{"compound": "Sn on Ga's site with added H near the interface of amorphous Al2O3 on β-Ga2O3(-201)", "system": "0.5 Å deep, β-Ga2O3 side of interface 1", "method": "HISS", "remark": "one site in one model; includes a wider rearrangement of the stack; the same calculation in HSE06 missed its lab check", "E(+2/0) − EV(β-Ga2O3) [eV]": 4.13}
{"compound": "V_O near the a-SiO2/β-Ga2O3(-201) interface", "system": "1.0 Å deep, β-Ga2O3 side of interface 1", "method": "HISS", "remark": "one site in one model; a metastable level in HSE06; the same calculation in HSE06 missed its lab check", "E(+2/+1) − EV(β-Ga2O3) [eV]": 3.29, "E(+1/0) − EV(β-Ga2O3) [eV]": 2.97}